Simulation summary

CaCdF4 (space group R-3m, #166), (10-10) biaxial strain, ε = +1.5%; DFT-PBE (remark: doubtful); reciprocal of the direction-averaged inverse hole effective mass: 4.029 m₀
BN (space group Fmm2), -3% uniaxial strain along [010]; PBE0; theoretical energy band gap: 5.3 eV [experiment: unstrained BN (hexagonal (h-BN), P63/mmc): band gap = 5.8 eV (reflection)]
orthorhombic platinum monogermanide, uniaxial strain ∥ [010]: -1%; PET-OMAD-S (machine-learned potential); elastic strain energy: 0.469 meV/atom; uniaxial stress (tension positive): -0.900 GPa
TaP (tantalum phosphide) (space group I4_1md, #109); PET-OMAD-S (machine-learned potential); lowest ω_opt(Γ) (< 0 if imaginary): 134.4 cm^-1
ZrWS4 (space group P-6m2), +1% biaxial strain in the (0001) plane; GFN1-xTB (tight binding) (remark: doubtful: it relaxed to a cell whose proportions differ from the given one's by over 8%); volume: 19 Å^3/atom
InB4Sb5 (space group R3m, #160); DFT (r2SCAN) (remark: doubtful); electronic DOS in a window of about ±0.2 eV centered on the Fermi energy: 0.229 states/eV per atom
CdHg5Te6 (space group C2); DFT-PBEsol; electron effective mass: 0.37 m₀
Tl3PBr6 (space group Fm-3m, #225), pressurized to 0.5 GPa; DFT-PBE; volume: 35 Å^3/atom